{"formula": "GaGe5Ta3", "sg": "C2", "xc": "r2SCAN", "formation energy [eV per atom]": -0.23}
{"formula": "MnN (0 1 0)", "sg": "Cm", "xc": "r2SCAN", "remark": "on (010), O next to Mn, H to N", "energy of H2O's fragments side by side in r2SCAN [eV]": -0.21}
{"formula": "PdF2", "sg": "Pbca", "case": "(001) surface, slab: large", "xc": "the study of adsorption in HSE06+D4 (starting from r2SCAN's structures)", "adsorption energy of CO by HSE06+D4 [eV]": -0.25}
{"formula": "CdS", "sg": "Imm2", "xc": "r2SCAN+rVV10", "shear modulus [GPa]": 9, "Young's modulus [GPa]": 24, "experiment": "CdS (hexagonal, P63mc): shear modulus = 15 GPa (293 K, polycrystal average from single-crystal data), Young's modulus = 42 GPa (293 K, polycrystal average from single-crystal data)"}